Calculated properties

Cmcm Pd3S(001) on F-43m LiAlGe(110)
functional: r2SCAN+rVV10
shortest interatomic distance across the interface: 2.34 angstrom
interface dipole barrier: 1.04 eV

MnAl(101) [P4/mmm]/Rb<sub>2</sub>Te(110) [Fm-3m] junction
functional: r2SCAN+rVV10
shortest interatomic distance across the interface: 2.84 angstrom
interface dipole barrier: 2.54 eV

Ta<sub>2</sub>N(0001) [P-31m]/BN(0001) [P6<sub>3</sub>/mmc] junction
functional: r2SCAN+rVV10
shortest interatomic distance across the interface: 2.23 angstrom
interface dipole barrier: 1.31 eV

P63/mmc Hf(10-11) on I41/amd ZrSiO4(100)
functional: r2SCAN+rVV10
shortest interatomic distance across the interface: 2.09 angstrom
interface dipole barrier: 0.06 eV

MgSe(100) [Fm-3m]/SrBi<sub>2</sub>Ta<sub>2</sub>O<sub>9</sub>(100) [Cmc2<sub>1</sub>] junction
functional: r2SCAN+rVV10
shortest interatomic distance across the interface: 2.00 angstrom
interface dipole barrier: -1.26 eV

Ti(0001) [P6<sub>3</sub>/mmc]/BaAl<sub>2</sub>O<sub>4</sub>(0001) [P6<sub>3</sub>22] junction
functional: r2SCAN+rVV10
shortest interatomic distance across the interface: 1.99 angstrom
interface dipole barrier: 1.85 eV

W<sub>2</sub>B(101) [I4/mcm]/Si<sub>2</sub>N<sub>2</sub>O(100) [Cmc2<sub>1</sub>] junction
functional: r2SCAN+rVV10
shortest interatomic distance across the interface: 2.01 angstrom

Cs(111) [Im-3m]/MoS<sub>2</sub>(0001) [P6<sub>3</sub>/mmc] junction
functional: r2SCAN+rVV10
shortest interatomic distance across the interface: 3.32 angstrom
interface dipole barrier: -2.62 eV

Pm-3m Ti3AlN(110) on Pnma LaRhO3(001)
functional: r2SCAN+rVV10
shortest interatomic distance across the interface: 1.86 angstrom
interface dipole barrier: -0.43 eV

MgCN<sub>2</sub>(01-12) [R-3m]/Bi<sub>12</sub>GeO<sub>20</sub>(100) [I23] junction
functional: r2SCAN+rVV10
shortest interatomic distance across the interface: 2.02 angstrom

YH<sub>2</sub>(111) [Fm-3m]/SrF<sub>2</sub>(111) [Fm-3m] junction
functional: r2SCAN+rVV10
shortest interatomic distance across the interface: 2.28 angstrom
interface dipole barrier: 1.07 eV

YSi<sub>2</sub>(001) [I4<sub>1</sub>/amd]/CdSnAs<sub>2</sub>(100) [I-42d] junction
functional: r2SCAN+rVV10
shortest interatomic distance across the interface: 2.37 angstrom
interface dipole barrier: 0.08 eV

Pm-3n Nb3Pt(110) on I-42d CuAlS2(110)
functional: r2SCAN+rVV10
shortest interatomic distance across the interface: 2.44 angstrom
interface dipole barrier: -1.02 eV

Ir(100) [Fm-3m]/LiF(100) [Fm-3m] junction
functional: r2SCAN+rVV10
shortest interatomic distance across the interface: 2.66 angstrom
interface dipole barrier: 1.72 eV

Hf<sub>2</sub>Ge(211) [I4/mcm]/MgO(100) [Fm-3m] junction
functional: r2SCAN+rVV10
shortest interatomic distance across the interface: 2.15 angstrom
interface dipole barrier: 2.17 eV

ZnSe(100) [F-43m]/SiO<sub>2</sub>(110) [I-42d] junction
functional: r2SCAN+rVV10
shortest interatomic distance across the interface: 1.84 angstrom

Sm(0001) [P6<sub>3</sub>/mmc]/GeTe(11-20) [R3m] junction
functional: r2SCAN+rVV10
shortest interatomic distance across the interface: 2.83 angstrom
interface dipole barrier: -0.96 eV

P-6m2 WN(0001) on C2/m In2Si2O7(110)
functional: r2SCAN+rVV10
shortest interatomic distance across the interface: 2.07 angstrom
interface dipole barrier: 0.99 eV

Au(111) [Fm-3m]/In<sub>4</sub>Te<sub>3</sub>(010) [Pnnm] junction
functional: r2SCAN+rVV10
shortest interatomic distance across the interface: 2.68 angstrom
interface dipole barrier: 0.88 eV

Y<sub>2</sub>MoO<sub>6</sub>(100) [C2/c]/AlP(100) [F-43m] junction
functional: r2SCAN+rVV10
shortest interatomic distance across the interface: 1.67 angstrom

Bi<sub>2</sub>TeO<sub>6</sub>(010) [Cmce]/AlP(100) [F-43m] junction
functional: r2SCAN+rVV10
shortest interatomic distance across the interface: 1.82 angstrom
interface dipole barrier: -1.23 eV

C2/m TaAs2(20-1) on I-42d AgAlSe2(110)
functional: r2SCAN+rVV10
shortest interatomic distance across the interface: 2.45 angstrom
interface dipole barrier: 0.30 eV

NbGe<sub>2</sub>(10-10) [P6<sub>2</sub>22]/AlInP<sub>2</sub>(100) [P-4m2] [zincblende (110)] junction
functional: r2SCAN+rVV10
shortest interatomic distance across the interface: 2.36 angstrom
interface dipole barrier: -0.90 eV

WN(0001) [P-6m2]/BiTaO<sub>4</sub>(010) [Pnna] junction
functional: r2SCAN+rVV10
shortest interatomic distance across the interface: 2.73 angstrom
interface dipole barrier: 1.56 eV

Pm-3m TaIr3(100) on Fd-3m Co3O4(100)
functional: r2SCAN+rVV10
shortest interatomic distance across the interface: 1.88 angstrom
interface dipole barrier: -0.68 eV

MoP(10-11) [P-6m2]/TmN(100) [Fm-3m] junction
functional: r2SCAN+rVV10
shortest interatomic distance across the interface: 2.15 angstrom
interface dipole barrier: 1.17 eV

Pt(100) [Fm-3m]/RbF(100) [Fm-3m] junction
functional: r2SCAN+rVV10
shortest interatomic distance across the interface: 3.72 angstrom
interface dipole barrier: 0.85 eV

P63/mmc TaS2(0001) on F-43m BN(110)
functional: r2SCAN+rVV10
shortest interatomic distance across the interface: 3.15 angstrom
interface dipole barrier: 0.14 eV

Co<sub>2</sub>Si(100) [Pnma]/Sr<sub>3</sub>P<sub>4</sub>(010) [Fdd2] junction
functional: r2SCAN+rVV10
shortest interatomic distance across the interface: 2.12 angstrom
interface dipole barrier: 1.26 eV

Li<sub>2</sub>Se(110) [Fm-3m]/GeO<sub>2</sub>(10-11) [P3<sub>1</sub>21] junction
functional: r2SCAN+rVV10
shortest interatomic distance across the interface: 1.76 angstrom

Fe(100) [Im-3m]/SiS<sub>2</sub>(010) [Ibam] junction
functional: r2SCAN+rVV10
shortest interatomic distance across the interface: 2.27 angstrom
interface dipole barrier: -1.39 eV

Cr<sub>2</sub>AlC(0001) [P6<sub>3</sub>/mmc]/Sb<sub>2</sub>Te<sub>3</sub>(0001) [R-3m] junction
functional: r2SCAN+rVV10
shortest interatomic distance across the interface: 2.51 angstrom
interface dipole barrier: 0.47 eV